Calculated properties

Within HSE, monoclinic ScGe3Te6 (P2_1/m) is found to have a calculated band gap with SOC of 0.00 eV.
Within r²SCAN, tetragonal ScHfZr (I4mm) is found to have an ε2^inter(3 eV) of 12 and an ε2^inter(5 eV) of 7.1.
monoclinic Sc4GeSbSe2 (P2/m) was studied in r²SCAN, where its absolute value of the nuclear quadrupole coupling constant of antimony equals 15.4 MHz and its highest Sb NQR frequency equals 4.32 MHz.
Within r²SCAN+rVV10, orthorhombic C10H10N2 (Fdd2) is found to have a dNN(C–H) of 1.08 angstrom, a dNN(C–N) of 1.32 angstrom and a C–C nearest-neighbor distance of 1.37 angstrom.
Within r²SCAN, orthorhombic CuScTiS4 (Imma) is found to have an elastic constant C44 of 45.7 GPa, an elastic constant C55 of 49.0 GPa and an elastic constant C66 of 30.3 GPa.
rhombohedral NpPuO4 (R-3m) was studied in r²SCAN+U, where its dNN(Pu–O) equals 2.33 angstrom and its dNN(Np–O) equals 2.34 angstrom.
tetragonal IrAl5 (I4/mcm) was studied in r²SCAN, where its volume per atom equals 17 Å3/atom.
monoclinic KZn2AsH2 (P2_1/m) was studied in r²SCAN, where its ΔE_hull equals 43 meV per atom, its cohesive energy equals 2.15 eV per atom and its mass per unit volume equals 3.48 g/cm^3.
monoclinic MnScCl6 (C2) was studied in r²SCAN+U+rVV10, where its spin splitting between the valence band edges equals 0.90 eV and its opposite-spin CBM relative to the overall CBM equals 2.58 eV.
Within r²SCAN, CePdSn (P-62m) is found to have an elastic constant C11 of 138 GPa, an elastic constant C12 of 52.1 GPa, an elastic constant C13 of 69.9 GPa, an elastic constant C33 of 141 GPa and an elastic constant C44 of 47.9 GPa.
rhombohedral V3Ru3Si2 (R3m) was studied in r²SCAN, where its color coordinate L* equals 80, its CIELAB a* equals 0.00, its CIELAB yellow-blue coordinate b* equals -2 and its C*ab equals 2.
monoclinic AsIO5 (Cc) was studied in r²SCAN, where its calculated direct band gap equals 3.10 eV and its calculated band gap with SOC equals 3.00 eV.